Calculations on La₃Pd₃Pt [Imm2] with DFT (r2SCAN) yield an absorption cross section per unit volume of a small sphere in water from 400 to 700 nm of 15 μm²/μm³ and an absorption cross section per unit volume of a small sphere in water from 700 to 1350 nm of 7.3 μm²/μm³.
Calculations on LaY₂In [Immm] with DFT (r2SCAN) yield an absorption cross section per unit volume of a small sphere in water from 400 to 700 nm of 19 μm²/μm³ and an absorption cross section per unit volume of a small sphere in water from 700 to 1350 nm of 5.6 μm²/μm³.
Calculations on Sc3Ni6Ga2 [Im-3m] with DFT (r2SCAN) yield an absorption cross section per unit volume of a small sphere in water from 400 to 700 nm of 16 μm²/μm³ and an absorption cross section per unit volume of a small sphere in water from 700 to 1350 nm of 4.2 μm²/μm³.
With DFT (r2SCAN), we obtain for CaAu₄Ge [Pmma] an absorption cross section per unit volume of a small sphere in water from 400 to 700 nm of 19 μm²/μm³ and an absorption cross section per unit volume of a small sphere in water from 700 to 1350 nm of 5.1 μm²/μm³.
Calculations on FePt₆Au [P4/mmm] with DFT (r2SCAN) yield an absorption cross section per unit volume of a small sphere in water from 400 to 700 nm of 12 μm²/μm³ and an absorption cross section per unit volume of a small sphere in water from 700 to 1350 nm of 2.6 μm²/μm³.
With DFT (r2SCAN), we obtain for YMg₃Cu [Cmmm] an absorption cross section per unit volume of a small sphere in water from 400 to 700 nm of 23 μm²/μm³ and an absorption cross section per unit volume of a small sphere in water from 700 to 1350 nm of 3.7 μm²/μm³.
Calculations on NiRhPt [I4mm] with DFT (r2SCAN) yield an absorption cross section per unit volume of a small sphere in water from 400 to 700 nm of 11 μm²/μm³ and an absorption cross section per unit volume of a small sphere in water from 700 to 1350 nm of 2.5 μm²/μm³.
Calculations on Mg₈IrSn₂ [Immm] with DFT (r2SCAN) yield an absorption cross section per unit volume of a small sphere in water from 400 to 700 nm of 9.6 μm²/μm³ and an absorption cross section per unit volume of a small sphere in water from 700 to 1350 nm of 3.9 μm²/μm³.